DFT results

Formula, Theory, Remark, Result
V_O defect in amorphous InGaZnO4 generated with a cooling rate of 3 K/ps, HSE06, "a learned potential made the glass; probably too shallow; leaves out levels buried in the valence band; some of its traps are shallow in r2SCAN, and may ionise in a larger cell", "scatter (standard deviation) over sites of the occupied Kohn-Sham defect level, q = 0 0.38 eV"
H interstitial in amorphous In-Ga-O (In:Ga = 1:5), HSE06, "a learned potential made the glass; not checked against measurements; leaves out levels buried in the valence band; some of its traps are shallow in r2SCAN, and may ionise in a larger cell", "standard deviation over sites of the filled Kohn-Sham defect level (charge -1, as a hydroxyl beside two trapped electrons) 0.35 eV"
an O vacancy in amorphous In-Ga-Zn oxide (In:Ga:Zn = 5:1:6), HSE06, "a learned potential made the glass; probably too shallow; leaves out levels buried in the valence band; some of its traps are shallow in r2SCAN, and may ionise in a larger cell", "scatter (standard deviation) over sites of the occupied Kohn-Sham defect level, q = 0 0.39 eV"